DFT results

| crystal | case | method | remark | quadrupole coupling C_Q of ¹⁷O [MHz] |
|---|---|---|---|---|
| a-InGaZnO4 (cooling rate 3 K/ps) | O atom (bonded to 2 In and 1 Zn at 1.90 to 2.13 Å), quenched sample no. 1, free of defects | LAK on r2SCAN geometries | such values missed their lab check; a learned potential made the glass | 5.70 |